DFT results

Formula; Symmetry; Case; Functional; Remark; Result; measured
SrNbO3; P63mc; at 15 GPa; r2SCAN+rVV10+SOC; doubtful: the k-mesh, or the interpolation on it, may be too coarse; electronic DOS in a window of about ±0.2 eV centered on the Fermi energy 0.051 states/eV per atom; -
monoclinic CoZrTaSi₂; C2/m; on the lattice of HfZrCoSi2; r²SCAN; -; electronic DOS in a window of about ±0.2 eV centered on the Fermi energy 0.468 states/eV per atom; -
monoclinic V₂Zr₂B₃; C2/m; +2% biaxial strain in the (010) plane; AM05; -; electronic DOS in a window of about ±0.2 eV centered on the Fermi energy 0.737 states/eV per atom; -
monoclinic Sn₂Cu₃Pd₄; C2/m; -2% biaxial strain in the (100) plane; r²SCAN; -; "electronic DOS in a window of about ±0.2 eV centered on the Fermi energy 0.277 states/eV per atom; E_strained − E_unstrained 9.032 meV per atom; average of the two in-plane principal stresses (tension taken as positive) -4.750 GPa"; -
trigonal AlB₂N₂Sb; P3m1; -; LDA; -; electronic DOS in a window of about ±0.2 eV centered on the Fermi energy 0.146 states/eV per atom; -
rhombohedral SnCd₄Se₂Te₃; R3̄m; -; optPBE-vdW; doubtful; electronic DOS in a window of about ±0.2 eV centered on the Fermi energy 0.280 states/eV per atom; -
cubic Mn₃Si; Fm3̄m; -0.5% uniaxial strain along [111]; PBEsol; doubtful; "electronic DOS in a window of about ±0.2 eV centered on the Fermi energy 0.991 states/eV per atom; mean Fermi speed 1.802 10⁵ m/s; DOS spin polarization near E_F 72.60 %; maximum local spin moment 2.223 μ_B; magnetocrystalline anisotropy energy (positive for an easy axis) 0.001 meV per atom; E_MCA/V (easy axis positive) 0.021 MJ/m³"; unstrained Mn3Si (D0_3, Fm-3m): ordered moment = 0.19 μB (for Mn, 4.2 K, B/D sites)
RhAuCu4; Pmmm; -; vdW-DF3-opt1; -; electronic DOS in a window of about ±0.2 eV centered on the Fermi energy 0.717 states/eV per atom; -